First-principles data

CH₂N adsorbed on the (010) surface of NiSi with mixed Ni/Si termination (lattice parameters b < a < c) / rev-vdW-DF2 / shortest C–Si bond length between adsorbate and surface 1.94 Å / shortest N–Si bond length between adsorbate and surface 1.70 Å / shortest N–Ni bond length between adsorbate and surface 1.92 Å / d_C–H of the adsorbed species 1.10 Å / d_C–N of the adsorbed species 1.43 Å
cyclo[C(CCH3)CHCHCHCH] adsorbed on Si-terminated CoSi2(111) / rev-vdW-DF2 / shortest C–Si bond length between adsorbate and surface 1.85 Å / shortest C–Co bond length between adsorbate and surface 2.19 Å / longest C-C bond length in the adsorbate 1.51 Å